DFT results

At the RPBE level, gallium mononitride (GaN) (P63mc) (wurtzite-type, stretched along [10-10] with transverse and shear stresses relaxed to zero) shows a σ_true at 15% tensile strain of 30.1 GPa, a σ_true at 16.5% tensile strain of 30.7 GPa, a σ_true at 17% tensile strain of 30.6 GPa, a σ_true at 17.5% tensile strain of 30.5 GPa, a σ_true at 18.1% tensile strain of 30.0 GPa and a σ_true at 18.8% tensile strain of 29.1 GPa.
According to DFT (r2SCAN), face-centered cubic Ir(111) with one adsorbed F atom in each surface cell (surface cell area 102 Å²) (remark: not checked against measurements) has a share of surface-reflected electrons that conserve k∥ of 0.83 and a share of reflected electrons that change band of 0.42.
At the HSE06 + transition-state theory with r2SCAN prefactors level, an O vacancy in amorphous In-Ga-Zn oxide (In:Ga:Zn = 10:1:1) (177-atom sample no. 3) (remark: a learned potential made the glass; not checked against measurements; corrected for the glass's own relaxation) shows an Arrhenius Ea of defect diffusivity D, charge +2, 100–400 °C of 1.41 eV and a log₁₀(D₀ / cm² s⁻¹) for charge state +2, 100–400 °C of -0.7.
According to rev-vdW-DF2//r2SCAN+rVV10, bis(2,4-dimethylpentadienyl)ruthenium adsorbed on a full inhibitor layer of acetic acid (bound by AcOH + OH* → C2H3O2* + H2O; 0.7 per nm²) on methylated amorphous SiO2 as a model for SiOCH, with 2.8 Si–CH3 nm⁻² and 1.4 OH nm⁻² (1.45 nm² surface unit cell) (remark: not checked against measurements; one patch of a glass that a learned potential made; the slab may have a lower form) has an adsorption energy for molecular (undissociated) adsorption, negative if favourable of -0.57 eV.
At the DFT (r2SCAN) level, clean RuSi(110) surface (CsCl-type structure) (surface cell area 96 Å²) shows an outermost interlayer spacing change (+ expansion, − contraction) of -0.9 %.
According to DFT-PBEsol, site-exchange disorder in Ru2Si (Pnma) (long-range atomic order 0.74, ordered limit 1, random limit 0) has a shortest Si–Si distance of 2.42 angstrom, a minimum interatomic distance r_min for Si-Ru pairs of 2.29 angstrom and a shortest Ru–Ru distance of 2.39 angstrom.
According to scalar-relativistic LDA, an isolated pair of neutral O and K atoms (lowest electronic state found, relative to the separate atoms) (remark: not checked against measurements) has an interaction energy at a separation of 0.35 Å of 990.4 eV, an interaction energy at a separation of 0.4 Å of 719.4 eV, an interaction energy at a separation of 0.45 Å of 540.9 eV, an interaction energy at a separation of 0.5 Å of 412.8 eV, an interaction energy at a separation of 0.6 Å of 233.6 eV and an interaction energy at a separation of 0.7 Å of 129.2 eV.
At the ωB97M-V//ωB97X-D3(BJ) level, the gas-phase dissociation ZnCl(OiPr)⁻ → ZnCl + OiPr⁻ (remark: not checked against measurements) shows a ΔE of dissociation at 0 K of 2.63 eV.
According to ωB97M-V//ωB97X-D3(BJ), the gas-phase ligand exchange InF3 + Al(CH3)2Cl → InClF2 + Al(CH3)2F (remark: not checked against measurements) has a ΔrH(298 K) of -83.9 kJ/mol, a Gibbs free energy change for the reaction at 100 °C and 1 bar of -87.5 kJ/mol, a Gibbs free energy change for the reaction at 200 °C and 1 bar of -88.3 kJ/mol, a Gibbs free energy change for the reaction at 300 °C and 1 bar of -89.2 kJ/mol and a Gibbs free energy change for the reaction at 400 °C and 1 bar of -90.1 kJ/mol.
At the transition-state theory on rev-vdW-DF2//r2SCAN+rVV10 level, the reaction MoCl5 → MoCl4* + Cl* at a full inhibitor layer of p-toluidine (bound by toluidine → C7H8N* + ½ H2; 2.0 per nm²), less one molecule per cell, on bare tungsten(110) (surface cell area 1.48 nm², p = 10 Pa) (remark: not checked against measurements; from a constrained structure, not a true saddle; other bonds change too; with estimated vibrations) shows a log10(k_−1/s⁻¹) for the reverse step at 400 °C of 10.4.
At the DFT (r2SCAN) level, He migration by the interstitial mechanism in RuAl (Pm-3m) (at the highest saddle for diffusion in three dimensions, He next to 1 Ru and 2 Al) shows a He Bader charge of -0.19 e and a helium atomic volume V from Bader partitioning of 3.7 Å^3.
According to transition-state theory on HSE06-D3(BJ)//r2SCAN+rVV10, the reaction O-H* + MoO2Cl2 → O-MoO2Cl* + HCl at a full inhibitor layer of butanethiol (bound by BuSH + OH* → C4H9S* + H2O; 3.3 per nm²) on amorphous HfO2 with 6.7 OH per nm² (1.19 nm² cell, gas at 10 Pa) (remark: not checked against measurements; from a constrained structure, not a true saddle; one patch of a glass that a learned potential made; the top may be a constrained point on the way into the layer; with estimated vibrations) has a log10 of the site-normalised net rate (s⁻¹) at 250 °C, parallel reactions not considered of 1.5, a log10 of the site-normalised net rate (s⁻¹) at 400 °C, parallel reactions not considered of 1.1 and a log10 of the site-normalised net rate (s⁻¹) at 550 °C, parallel reactions not considered of 0.8.
At the HSE06 on r2SCAN+rVV10 geometries level, layered hexagonal (held flat) GaN with Ca on 12.5% of the cation sites and Hf on 12.5% of the cation sites (stress-free, one quasi-random Ga36Ca6Hf6N48 cell) (remark: not checked against measurements) shows a valence band offset relative to the wurtzite phase (anion-aligned) of 0.12 eV and a conduction-band offset relative to the wurtzite phase, aligned at the anions of 0.01 eV.
At the DFT (r2SCAN) level, C_Ga in cubic gallium monoarsenide shows a net atomic charge of C from Bader analysis, defect charge state +1 of -0.79 e, a net atomic charge of C from Bader analysis, defect charge state 0 of -0.73 e and a net atomic charge of C from Bader analysis, defect charge state -1 of -0.68 e.
According to r2SCAN + T-matrix and Boltzmann transport, S_O in wurtzite zinc monoxide (P63mc) (neutral defects, 1 × 10²⁰ cm⁻³, directionally averaged) (remark: this method missed its lab check) has a phonon heat conductivity at a temperature of 200 K of 61.9 W/m·K, a phonon heat conductivity at a temperature of 400 K of 28.5 W/m·K and a phonon heat conductivity at a temperature of 600 K of 17.9 W/m·K.
According to harmonic transition-state theory on RPBE//rev-vdW-DF2, Mo(NH2)Cl4(ad) → Mo(NH2)Cl3(ad) + Cl(ad) on β-Mo2N(001) (Mo/N-terminated) has a lg(k_fwd/s⁻¹) at 200 °C of 9.8, a lg(k_fwd/s⁻¹) at 300 °C of 10.3, a lg(k_fwd/s⁻¹) at 400 °C of 10.7 and a log10 of the site-normalized backward rate constant in s⁻¹ at unit coverages, 300 °C of 5.3.